## ScIr3 [P4/mmm]
r2SCAN results
density: 17.10 g/cm³
energy above competing phases: 54 meV/atom
cohesive energy: 6.95 eV/atom
states at Fermi level: 0.64 per eV per atom

## LuYIr8B8 [P-4m2]
r2SCAN results
density: 14.68 g/cm³
energy above competing phases: 62 meV/atom
cohesive energy: 6.93 eV/atom
states at Fermi level: 0.37 per eV per atom

## MnNbBr6 [R3]
r2SCAN+U+rVV10 results
density: 4.48 g/cm³
energy above competing phases: 36 meV/atom

## LaWN3 [R3m]
r2SCAN results
density: 9.24 g/cm³
energy above competing phases: 13 meV/atom